{"formula": "Ba3SrNb2O9", "sg": "No. 164", "xc": "HSE06", "theoretical direct band gap [eV]": 4.51}
{"formula": "tetragonal thallium monosulfide", "sg": "No. 140", "xc": "r2SCAN", "formation energy [eV per atom]": -0.33, "measured": "formation enthalpy -52.72 kJ/mol (298 K)"}
{"formula": "VPdGa", "sg": "No. 216", "xc": "r2SCAN", "theoretical density [g/cm^3]": 7.66, "energy relative to competing phases [meV/atom]": 305, "cohesive energy (E_coh) [eV per atom]": 4.04}
{"formula": "UNSe", "sg": "No. 129", "xc": "r2SCAN", "maximum local magnetic moment [Bohr magnetons]": 1.07, "Js [T]": 0.22, "unsigned degree of spin polarisation at EF [%]": 100, "energy change from FM to the most stable non-FM ordering [meV per magnetic atom]": 26}